Calculated properties

| compound | system | theory | remark | distance from Mo to its nearest bonded Cl neighbour [Å] | longest Mo-Cl bond distance [Å] | shortest adsorbate–surface Mo–O distance [Å] | longest Mo–O bond length to the surface [Å] | vertical distance above the highest heavy atom of the adsorbate-free surface [Å] |
|---|---|---|---|---|---|---|---|---|
| O(2×1)/Mo(110) with threefold-hollow adsorption at θ_O = 0.5 | Mo atom (in Cl4Mo; bonded to 4 Cl, and to 2 O of the surface) of reacted MoCl5 (split into Cl4Mo (on Mo and O) and Cl (on Mo)), 0.89 nm⁻² coverage | r2SCAN+rVV10 | other products may be lower | 2.28 | 2.63 | 2.10 | 2.14 | 1.7 |